DFT results

r²SCAN run on Zr4Cu4In3Ge [P-43m], H interstitial (H_i) finished: E_bind (single H interstitial) = -0.52 eV, relaxation volume of one H interstitial = 1.6 Å3, net cell magnetic moment change ΔM for one added H atom = 0.00 μB